Computed values

AgAu3 (I4/mmm) by DFT-r2SCAN -> formation energy -0.06 eV per atom